First-principles data

Q: What does r2SCAN give for the (11-20) surface of MgBeZn2Te4 (P3m1) (8.5 Å film)?
A: The calculated Eg is 2.81 eV.

Q: What does PBEsol give for rhombohedral BaRh2Zn (R-3m, rhombohedral)?
A: The electronic density of states near the Fermi level (within about 0.2 eV) is 0.665 states/eV per atom and the Fermi velocity averaged over the Fermi surface is 2.178 10⁵ m/s.

Q: What does AM05 give for the (11-20) trigonal TiNb2Ru3 surface (P-3m1, trigonal) (slab thickness = 4.4 Å)?
A: The workfunction is 3.95 eV.

Q: What does rVV10 give for the neutral S_Se defect (next to 2 Hf and 1 Zr) in a sheet of Hf2ZrS2Se4 (27 atoms per supercell, pure elements as reference) (remark: doubtful: it includes the strain energy of another functional's geometry)?
A: The E_form is -0.63 eV.

Q: What does HSE06 give for monoclinic MgSc5Cu4Ni2 (Cm, monoclinic)?
A: The formation enthalpy is -0.31 eV/atom.

Task: estimate the r2SCAN+rVV10 result for the Ni_Pt defect (site 2 of 3) in monoclinic Ti4CoPt3Si4 (Pm, monoclinic) (on 1 of 6 sublattice sites).
Answer: electronic density of states near the Fermi level (within about 0.4 eV) 0.532 states/eV per atom

Task: estimate the r2SCAN result for the C_N defect (next to 2 Ta, 3 Ti and 1 Zr) in monoclinic ZrTi2TaN4 (P2/m, monoclinic) (on 1 of 16 sublattice sites).
Answer: cell length a 5.357 Å, cell length b 3.095 Å, lattice parameter c 5.357 Å, average nearest-neighbor distance at the 6-coordinate dopant site 2.142 Å and atomic volume change ΔΩ/Ω0 0.510 %

Q: What does LDA give for the Si_P defect (site 3 of 6) in orthorhombic In3Ga4P6As (Imm2, orthorhombic) (on 1 of 12 sublattice sites) (remark: doubtful: it includes the strain energy of another functional's geometry)?
A: The substitutional energy is 1.63 eV.